With WC, we obtain for L12 Au₃Ni a density of states within about 0.2 eV of the Fermi level of 0.756 states/eV per atom and an energy relative to the P4/mmm structure of 53.88 meV/atom. Calculations on Au₂SSnTe₂ [P3m1] with HISS yield a density of states within about 0.2 eV of the Fermi level of 0.444 states/eV per atom. With r2SCAN meta-GGA, we obtain for ε-Cu₃Sn [Pmmn] ((001) plane strained biaxially by +1.6%) a density of states within about 0.2 eV of the Fermi level of 0.247 states/eV per atom, an energy relative to the unstrained cell of 3.236 meV/atom and a mean in-plane stress, positive in tension of 2.099 GPa. With r2SCAN-L, we obtain for NbRh₃ [Pm3̄m] ((110) plane strained biaxially by -1.5%) a density of states within about 0.2 eV of the Fermi level of 0.579 states/eV per atom, a mean Fermi velocity of 5.132 10⁵ m/s, an energy relative to the unstrained cell of 11.80 meV/atom and a mean in-plane stress, positive in tension of -8.394 GPa. With HSE06 hybrid DFT, we obtain for Ca2Co2BSi [Immm] (-1% biaxial strain in the (100) plane) a density of states within about 0.2 eV of the Fermi level of 0.321 states/eV per atom, an energy relative to the unstrained cell of 1.857 meV/atom and a mean in-plane stress, positive in tension of -1.700 GPa. With BEEF-vdW, we obtain for Al₂BaHg₂Mg [P3̄m1] a density of states within about 0.2 eV of the Fermi level of 0.451 states/eV per atom. Calculations on rock-salt titanium carbide (under uniaxial strain of +1.5% in the [001] direction, other dimensions fixed) with DFT (PBEsol) yield a density of states within about 0.2 eV of the Fermi level of 0.150 states/eV per atom, a mean Fermi velocity of 5.602 10⁵ m/s, a Drude plasma energy (mean over directions) of 3.583 eV, a Drude plasma energy (in the basal plane) of 3.580 eV, a Drude plasma energy (along c) of 3.590 eV and a resistivity times mean free path, ρλ (mean over directions) of 23.42 10⁻¹⁶ Ω m². With rev-vdW-DF2, we obtain for CdSn2Se2Te [P3m1] a density of states within about 0.2 eV of the Fermi level of 0.033 states/eV per atom. Calculations on BaMgSr₂ [P4mm] with OFR2 yield a density of states within about 0.2 eV of the Fermi level of 1.171 states/eV per atom and a mean Fermi velocity of 2.552 10⁵ m/s. Calculations on Au2Zn3 [R-3m] with rMS-RPBEl yield a density of states within about 0.2 eV of the Fermi level of 0.209 states/eV per atom. Calculations on AsAuCuO₄ [I4̄] with MGGAC yield a density of states within about 0.2 eV of the Fermi level of 0.443 states/eV per atom. Calculations on Al₄CuPtRh₂ [R3̄m] with OFR2 yield a density of states within about 0.2 eV of the Fermi level of 0.268 states/eV per atom.